Compound; Symmetry; Case; Method; Remark; Result; expt.
Si5Ge3; P-43m; at 2 GPa; r2SCAN; -; lowest zone-center optical phonon frequency (negative if imaginary) 105.3 1/cm; -
Al2BiAs; P-4m2, No. 115; -; SevenNet-l3i5 (machine-learned potential); -; "second-order elastic constant C44 17.99 GPa; Poisson's ratio (Hill) 0.349; polycrystalline longitudinal sound velocity 3.687 km/s; vt (polycrystal) 1.775 km/s; elastic-constant Debye temperature TD 193.5 K"; -
Li2ZnSnSe4; I-4, No. 82; +2% biaxial strain in the (001) plane; optB88-vdW; -; electron effective mass m* 0.26 m0; -
ZrHfO4; P4/mmm, No. 123; at 5 GPa; MACE-MPA-0 (machine-learned potential); -; mean atomic volume 10.9 Å^3/atom; -
K3P; P63/mmc, No. 194; -; LDA; -; "mass per unit volume 1.919 g/cm³; mean NN distance 3.205 Å; lattice parameter along the a axis 5.513 Å; lattice parameter c 9.745 Å; average P-site bond length (5 nearest neighbors) 3.201 Å"; a = 5.69 Å (hexagonal)
MoTa2VO8; Cm, No. 8; -0.5% biaxial strain in the (001) plane; PBE; -; mean atomic volume 13.2 Å^3/atom; -
NaAgCl2; P4/mmm, No. 123; -; PBEsol; -; "lowest zone-center optical phonon frequency (negative if imaginary) 52.32 1/cm; average high-frequency dielectric constant 3.999; static refractive index n(0) averaged over directions 2.000; refractive index difference ne − no 0.007"; -
CoPtNi2Si4; Pm, No. 6; -; r2SCAN; -; electronic density of states near the Fermi level (within about 0.4 eV) 0.270 states/eV per atom; -
RuNi2Ga; Fm-3m, No. 225; -; MS2; -; "electronic density of states near the Fermi level (within about 0.2 eV) 0.931 states/eV per atom; average band velocity magnitude at EF 2.666 10⁵ m/s; spin polarization ratio near the Fermi energy -34.11 %; highest spin moment of any atom 1.128 Bohr magnetons"; -
MgGa2O4; R3m; -; r2SCAN+D4; doubtful: it includes the strain energy of another functional's geometry; structural energy difference relative to the Fd-3m form 14.97 meV/atom; -
In2AlAsSb2; I-4m2, No. 119; -; PET-MAD-S 1.6 (machine-learned potential); -; mean atomic volume 30.9 Å^3/atom; -
HfZr4NbN6; Cm, No. 8; -; LAK; -; electronic density of states near the Fermi level (within about 0.4 eV) 0.340 states/eV per atom; -
GeSi3O8; P2/m, No. 10; -; PBEsol+U; -; calculated band gap Eg 3.67 eV; -
HfZr2TiO8; Cmm2; -4.5% biaxial strain in the (001) plane; r2SCAN; -; "lattice parameter along the a axis 6.458 Å; unit-cell edge length b 6.469 Å; lattice parameter c 6.572 Å; mass per unit volume 6.494 g/cm³; mean NN distance 1.974 Å; minimum first-shell distance around O 1.914 Å"; -
KNbS3; R3m; -; rSCAN; -; hole conductivity effective mass (directional harmonic mean) 0.655 m0; -
tetragonal rutile VO2; -; -; PBE+U; -; "electronic density of states near the Fermi level (within about 0.2 eV) 0.599 states/eV per atom; spin polarization ratio near the Fermi energy 100 %; highest spin moment of any atom 1.174 Bohr magnetons"; -
WO3; Pm-3m; -1.5% uniaxial strain along [110]; PBE; without LO-TO splitting; top zone-centre optical mode 583 1/cm; -
ZrNbN2; P4/mmm; +2% uniaxial strain along [001]; PBEsol; -; "lattice parameter along the a axis 3.146 Å; lattice parameter c 4.559 Å; mass per unit volume 7.805 g/cm³; mean NN distance 2.225 Å; minimum first-shell distance around Zr 2.225 Å; largest Zr–ligand distance in the first coordination shell 2.280 Å"; -
IrPtGe2; Pmn21, No. 31; at 3 GPa; PBEsol; -; mean atomic volume 15.5 Å^3/atom; -
Ba4Zr3MnO12; P4/mmm; -; r2SCAN; -; magnetization M 0.17 μ_B/atom; -
LaAl3C3; P63/mmc, No. 194; +2.4% biaxial strain in the (0001) plane; PBEsol; -; "lattice parameter along the a axis 3.556 Å; lattice parameter c 17.65 Å; mass per unit volume 4.397 g/cm³; mean NN distance 2.148 Å; minimum first-shell distance around C 1.986 Å; largest C–ligand distance in the first coordination shell 2.160 Å"; -
Zn7S3Se2Te2; Imm2, No. 44; -; Stillinger-Weber (force field); -; "GH 34.06 GPa; modulus of elasticity (Hill average) 90.00 GPa"; -
C15b Laves phase MgCu4Sn; -; +2% uniaxial strain along [110], other dimensions held; r2SCAN; -; "electronic density of states near the Fermi level (within about 0.2 eV) 0.146 states/eV per atom; energy relative to the unstrained structure 3.202 meV/atom; uniaxial stress σ (positive in tension) 3.866 GPa"; -
InGaO3; Cm, No. 8; -; GLLB-SC; -; calculated band gap Eg 3.47 eV; InGaO3 (β-Ga2O3 type, C2/m): band gap = 3.3 eV (approximate)